When SnSe2 (phase not stated) is measured, the smallest direct gap is 1.97 eV (single crystal, 77 K, allowed direct transitions, n-type, optical absorption).
Task: estimate the DFT (LDA) result for tetragonal tin selenide (SnSe2) [I-42d] (remark: doubtful: it relaxed to a cell whose proportions differ from the given one's by over 8%).
Answer: calculated minimum direct energy gap 0.770 eV

Q: What does rev-vdW-DF2 give for orthorhombic calcium iridium silicide (Ca2IrSi) [Amm2]?
A: The average volume per atom is 23.8 Å³/atom.

Q: What does PBEsol+DMFT give for tetragonal scandium vanadium zinc nitride (Sc2VZnN) [P4/mmm]?
A: The max. long-lived d moment (PM state) is 1.376 μ_B and the max. instantaneous d moment is 2.223 μ_B.

Q: What does rVV10 give for trigonal W2CrS4Se2 [P3m1]?
A: The directional harmonic mean hole mass ⟨1/mh*⟩⁻¹ is 1.014 m₀.